Crystal, Symmetry, Theory, Result
La6Sb3SeS2, C2/m, MACE-MPA-0 (machine-learned potential), polycrystalline transverse sound velocity 2.397 km s⁻¹; Debye temperature from elastic constants 252.6 K
BaSr2Te3, P-3m1, DFT-PBEsol, computed lowest direct bandgap 2.097 eV